- P* on Si-terminated ZrSi2(021), cell axes with c < a < b, P density 1.6 nm⁻², most stable configuration: r²SCAN+rVV10 on rescaled rev-vdW-DF2 geometries (remark: the same calculation in rev-vdW-DF2 missed its lab check on pure metals) adsorption energy (P taken from gaseous PH3 minus 3/2 H2, negative if exothermic) -1.46 eV
- 3C-SiC (F-43m), Fe_Si, 3C polytype, charge 0, spin 2, about C3v symmetry, nucleus: C with 4 Si at 1.88 to 1.89 Å, 4.76 Å from the atom with the most spin, mean of 6 alike: PBEsol on HSE06 geometries (remark: may be spin-contaminated) isotropic ¹³C hyperfine coupling a 3.48 MHz, axial ¹³C hyperfine coupling b (A∥ = a + 2b) 0.57 MHz, net spin on the atom (in its Voronoi cell) 0.018 electrons
- Al-N hydrolysis step in acidic wet etching of AlN (modeled by the AlF2(H2O)-NHAl(OH)2(H2O) cluster) with aqueous H3O⁺, hydrolysis reaction, 3 additional explicit waters, etchant concentration 1 mol/L: PBE0-D3(BJ)/SMD//B3LYP-D4 (remark: this method missed its lab check; the metal has fewer neighbors than in many solids, so may react far more easily than its film; the metal may hold too few waters; ωB97M-V's barriers on metals are below measured ones; forms with a further bridge, which can be much lower, were left out) Gibbs energy barrier at 25 °C (largest rise from the reactants or any minimum reached first) 60.5 kJ/mol, log10 of the Eyring rate per bond in s⁻¹ (25 °C, 1 mol/L of etchant) 2.2
- In-Ga-Zn oxide (amorphous, 3:1:1 metal atomic ratio), 14 Zn atoms, no defects, quench #8: r2SCAN (remark: not checked against measurements; a learned potential made the glass) standard deviation over atoms of the initial-state Zn 1s shift 0.32 eV, lowest initial-state Zn 1s binding-energy shift (relative to their mean) -0.49 eV, highest initial-state Zn 1s binding-energy shift (relative to their mean) 0.82 eV
- adsorbed Si3H8 reacting with adsorbed Cl to give adsorbed SiH3SiH2SiH2 plus adsorbed HCl on the Si-terminated (110) surface of Mo3Si precovered with 8.9 Cl per nm², slab area 1.35 × 10⁻¹⁴ cm² per cell: RPBE//rev-vdW-DF2 (remark: the layer rearranges into a higher form than its reference, and a lower one may exist; the barrier may be too high, as the path starts above the reactants' lowest state) activation barrier from the separately adsorbed reactants 4.95 eV
- In-Ga-Zn oxide (amorphous, 1:2:1 metal atomic ratio), 12 non-hydroxyl O atoms (those within 4 Å of the defect) at interstitial H (charge +1; as a hydroxyl; nearest metals Ga at 2.4 Å, Zn at 2.6 Å, Ga at 2.7 Å, Ga at 3.3 Å and In at 3.4 Å): r2SCAN (remark: not checked against measurements; a learned potential made the glass; without the cell's charged background, about 0.2 eV higher per unit of positive charge) mean initial-state O 1s binding-energy shift (relative to the same atoms without the defect) 0.12 eV
- In-Ga-Zn oxide (amorphous, 2:3:1 metal atomic ratio), Ga atom (bonded to 4 O; 3.70 Å from the defect) at interstitial H (charge +1; as a hydroxyl; nearest metals Ga at 2.5 Å, In at 2.7 Å, In at 2.9 Å, Zn at 3.1 Å and Ga at 3.1 Å): LAK on r²SCAN geometries (remark: such values missed their lab check; a learned potential made the glass) quadrupole coupling C_Q of ⁷¹Ga -13.5 MHz
- GaP (space group F-43m) doped with 7.7×10²⁰ cm⁻³ Zn occupying 3.12% of the Ga sublattice, periodically repeated neutral dopants, lattice constants fixed at the undoped r2SCAN values, no SOC: LAK on r²SCAN geometries (remark: not checked against measurements) energy of the conduction valley at L relative to the band edge (undoped host) 0.230 eV, change on doping in the energy of the conduction valley at L relative to the band edge -0.007 eV, energy of the conduction valley at Γ relative to the band edge (undoped host) 0.665 eV, change on doping in the energy of the conduction valley at Γ relative to the band edge 0.009 eV
- MgAl2O4 in non-crystalline form, one Kr atom, site of lowest insertion energy in one supercell, nearest atom of the unperturbed glass 1.63 Å from its center, tightest contact Kr–O 2.63 Å, thermal motion neglected: r²SCAN+rVV10 (remark: a learned potential made the glass; bonds of the glass change) harmonic wavenumber of the guest with the glass held still (highest mode) 180 cm-1, harmonic wavenumber of the guest with the glass held still (2nd highest mode) 150 cm-1, harmonic wavenumber of the guest with the glass held still (3rd highest mode) 140 cm-1
- VSi2 (P6_222), randomly distributed O interstitials, 12.2 per 100 host sites, ferromagnetic initial configuration: LDA on PBEsol geometries (remark: the interstitials may not be on their most stable site) density of states at the Fermi level 0.46 states/(eV atom)
- free-standing (001) slab of antipolar orthorhombic (Pbca) ZrO2 with 6 cation layers, bare surfaces, (hkl) referred to 10.1 × 5.3 × 5.1 Å, 1 La-for-Zr substitution and 1 H interstitial per 53 Å² cell, dopants in the second cation layer: one-shot HSE06 on r²SCAN+rVV10 orbitals and geometries (remark: not checked against measurements) solution energy (taking up hexagonal La2O3 and H2O and giving off monoclinic ZrO2) -0.820 eV per La
- gas-phase ion-pair formation e⁻ + IrCp(NCMe) → IrCp⁻ + MeCN⁺ + e⁻, NCMe: acetonitrile: ωB97M-V//ωB97X-D3(BJ) (remark: not checked against measurements) thermochemical threshold energy at 0 K 13.69 eV
- CO2 on clean Cu(100), coverage 0.99 × 10¹⁴ cm⁻², molecular state: r²SCAN+rVV10 deformation energy of the surface 0.00 eV, deformation energy of the adsorbate 0.00 eV, interaction energy of the deformed adsorbate and surface -0.23 eV, nonlocal dispersion term of the adsorption energy -0.14 eV, zero-point energy change on adsorption 0.00 eV, highest harmonic wavenumber of the adsorbate 2385 cm-1
- hydroxylated β-Ga2O3(010) (5.8 terminal OH/nm², 5.8 bridging OH/nm²), surface O atom (bonded to H and Ga, and to Ti of the adsorbate; 0.4 Å below the adsorbate-free surface's top heavy atom; one of 2 alike) beside the adsorbed product of the step O-H* + Ti(OiPr)4 → O-Ti(OiPr)3* + iPrOH, areal coverage of 0.73 per square nanometer: HSE06 ΔSCF on r²SCAN+rVV10 geometries (remark: its lab check passed, but had no case like this; the product may have lower forms) core-level O 1s binding energy (from the vacuum level of the adsorbate-free surface, calibrated to one measured line) 537.17 eV, core-level O 1s binding-energy shift (relative to the substrate's own line) 1.41 eV
- adsorbate-free Ru(0001), band of the twist of CH2 bonded to O and Ru (mixed with the rock of CH2 bonded to O and Ru; one mode per cell) at the reacting site after the step OMe* → H2C=O* + H* (earlier: OMe is adsorbed alone), computational cell 1.0 nm² in area: r²SCAN+rVV10 (remark: not checked against measurements; the product may have lower forms) infrared intensity (per cell, field normal to the surface) 0.0 km/mol
- Ruddlesden-Popper Sr4Ti3O10 with 1 La for Sr and 1 Na for Sr in 2 formula units, lowest arrangement found, stress-free, space group P1: r²SCAN+rVV10 (remark: not checked against measurements; the Ruddlesden-Popper cell can't hold tilts that may lower it) mean bond length of Ti 1.945 Å, shortest bond of Ti 1.837 Å, effective coordination number of Ti 5.9, largest displacement of Ti from its ideal site 0.16 Å, largest displacement of O from its ideal site 0.32 Å
- protonolysis reaction Pt(NH2)Cl(CO)2(g) + NH3(g) → Pt(NH2)2(CO)2(g) + HCl(g): CCSD(T)//ωB97X-D3(BJ) (remark: the same calculation in ωB97M-V missed its lab check on transition metals' reaction enthalpies) reaction enthalpy at 298 K 86.2 kJ/mol
- Br adsorbed on clean Rh(111), coverage 12.1 nm⁻², reaction HBr(g) → Br(surface) + 1/2 H2(g), periodic surface cell, 0.75 nm² in area: RPBE//r²SCAN+rVV10 (remark: r2SCAN+rVV10 missed its lab check; a rebuilt layer, which a real surface needn't reach; r2SCAN+rVV10's magnetism here may be an artefact) mean reaction energy (from zero up to this coverage) -0.23 eV
- monoclinic HfO2, (v_O–Al_Hf) defect complex, O site with 3 Hf ligands, mean bond length 2.08 Å, net spin moment 1 μB when the charge is 0 and 0 μB when it is -1, metastable geometry at charge -1: HISS (remark: such barriers missed their lab check, and real ones can be far lower) classical capture barrier from the configuration-coordinate curves (electron capture at charge 0) 0.00 eV, Marcus capture barrier (electron capture at charge 0) 0.00 eV
- 2D NbOClI of NbOI2 type with alternating Cl–I bridge order and metal pairing across Cl, after relaxation of an initially polar structure: PBEsol (remark: the same calculation in r2SCAN+rVV10 missed its lab check) polar displacement of the metals along the metal-oxygen chain axis 0.073 Å
- near-interface O vacancy in Al2O3/In0.5Ga0.5As(110), 2.3 Å into the amorphous Al2O3 from interface 1, the upper (110) face of In0.5Ga0.5As against Al2O3, total charge +1, reaction: H in the O vacancy → the vacancy + H on a nearby anion: HSE06 + transition-state theory with a kT/h prefactor (remark: one path at one site in one model; not checked against measurements) log10 of the zero-point-corrected forward rate per second (at 125 °C) -12.9, log10 of the zero-point-corrected forward rate per second (at 400 °C) -2.1, log10 of the zero-point-corrected reverse rate per second (at 125 °C) 2.1, log10 of the zero-point-corrected reverse rate per second (at 400 °C) 6.8
- Ti2CN (I41/amd), Ge migration by the interstitial mechanism, an ordered alloy: r2SCAN Bader charge of Ge (at the transition state) 1.11 e, magnetic moment of Ge (at the transition state) 0 μB, relaxation volume (at the transition state) 22.8 Å³, shortest Ge-N distance (at the transition state) 1.80 Å, shortest Ge-C distance (at the transition state) 1.84 Å, shortest Ge-Ti distance (at the transition state) 2.13 Å
- Ru2Al3 (I4/mmm), Hf_Al, most stable of the symmetry-inequivalent sites: optB86b-vdW on r²SCAN geometries (remark: not checked against measurements) solution energy (against bulk Hf and bulk Al) -0.38 eV
- ZnTe (space group F-43m) doped with Al to 1.1×10²¹ cm⁻³ (6.25% substitution of Zn), periodic doping, neutral charge state, lattice vectors held at pristine r2SCAN+rVV10 values, SOC off: HSE06 on r²SCAN geometries (remark: this method missed its lab check) calculated change in the band gap on doping (between the host-like band edges) -0.050 eV
- H loss from adsorbed SiH2I2 to give SiHI2* and H* on the Ni/Si termination of NiSi(111) after preadsorption of 8.6 CO/nm², slab area 1.16 × 10⁻¹⁴ cm² per cell: harmonic transition-state theory on optB88-vdW//rev-vdW-DF2 (remark: the same calculation in rev-vdW-DF2 missed its lab check on clean surfaces' barriers; the surface itself rearranges; it may split as it lands; the layer rearranges into a higher form than its reference, and a lower one may exist; the barrier may be too low, as DFT didn't follow the whole path) log10 of the forward rate constant in s⁻¹ (200 °C) -8.8, log10 of the forward rate constant in s⁻¹ (300 °C) -5.1, log10 of the forward rate constant in s⁻¹ (400 °C) -2.5
- rhombohedral LaAlO3 (R-3c), diffusion of O-site F via O vacancies, path: the lowest for long-range travel, charge +3: HSE06 (remark: rough, as the host's stress is far from linear; the pair may not be bound; a rival form or path lies close; an unconfirmed saddle; not checked against measurements) lowest principal value of the saddle's elastic dipole less the ground state's orientation average (positive if it expands the crystal) 3.7 eV, middle principal value of the saddle's elastic dipole less the ground state's orientation average (positive if it expands the crystal) 6.2 eV, highest principal value of the saddle's elastic dipole less the ground state's orientation average (positive if it expands the crystal) 8.4 eV
- a Ga vacancy near the interface of Al2O3 on Ga-terminated GaAs(001), 3.2 Å into the GaAs from interface 1, the upper cation-terminated (001) face of GaAs against Al2O3, at a site bonded to 4 As: HISS (remark: one site in one model; includes a wider rearrangement of the stack; the defect moves or rebonds away from this site; not converged with the cell's size; the same calculation in HSE06 missed its lab check) transition level above valence band of GaAs (+3/+1) 0.42 eV, transition level above valence band of GaAs (+1/-3) 1.21 eV
- IrO2/o-Hf0.5Zr0.5O2/IrO2 stack in short circuit ((001)-oriented Pca2_1 film, O-terminated (100) electrodes), 8 cation planes thick, ordered alloy, rutile IrO2 strained to fit the film, abrupt single-domain model, polarization counted from cubic fluorite, with 1 O added for each outermost cation at its top interface: RPBE on r²SCAN+rVV10 geometries (remark: not checked against measurements; carriers spilled into the film in r2SCAN+rVV10, so barriers and fields reflect a pinned band edge, not the interface) difference between the polarities in the two interfaces' mean electron barrier (polarized up minus down) 1.46 eV
- OH-terminated m-ZrO2(-111) (4.5 bridging OH nm⁻²), surface Zr atom (bonded to 6 O, and to F of the adsorbate; 1.6 Å below the adsorbate-free surface's top heavy atom) beside intact adsorbed SF6, areal coverage of 0.75 per square nanometer: HSE06 ΔSCF on r²SCAN+rVV10 geometries (remark: its lab check passed, but had no case like this; less sure for a transition metal in a compound) core-level Zr 3d5/2 binding-energy shift (relative to the substrate's own line) -0.21 eV
- the reaction IrCl(CO)3* → Ir(CO)3* + Cl* on Ir(111) precovered with 15.5 Zn per nm², 1.03 nm² cell: rev-vdW-DF2 (remark: this method missed its lab check on clean surfaces' barriers; DFT didn't follow the whole path) energy of the transition state relative to the gas-phase reactant -1.21 eV
- SiH2I2* scission to SiH2I* + I* over Ni-terminated δ-phase Ni2Si (100) (lattice axes b < a < c) carrying 5.7 preadsorbed CO per nm², slab area 1.05 × 10⁻¹⁴ cm² per cell: r²SCAN+rVV10//rev-vdW-DF2 (remark: the same calculation in rev-vdW-DF2 missed its lab check on clean surfaces' barriers; the layer rearranges into a higher form than its reference, and a lower one may exist) reverse activation barrier from the separately adsorbed products 1.20 eV, energy of the transition state relative to the gas-phase reactant -1.38 eV, energy of the transition state less that on the clean surface, both relative to the gas 1.14 eV
- Mo2C (Pbcn), B trapped at a vacancy of C, B next to 6 Mo, including the vacancy's formation, B taken from α-rhombohedral B, removed C referred to the pure element: RPBE on rescaled r²SCAN geometries (remark: not checked against measurements) solution energy (without zero-point energy) -0.04 eV